DFT results

- diamond (carbon), substitutional chlorine dopant: G₀W₀@r2SCAN + r2SCAN relaxation energies (remark: an unsure finite-size correction; the host's gap may be too narrow; not converged with the cell's size; not checked against measurements) transition level above valence band (+2/+1) 1.70 eV
- GeSi3 (P-4m2, No. 115), zinc interstitial, alloy with an ordered atomic arrangement: HSE06 hybrid DFT (remark: a charge may not be stable; a lower state may be missing; this method missed its lab check) transition level above valence band (+2/+1) 0.22 eV, transition level below conduction band (+2/+1) 0.70 eV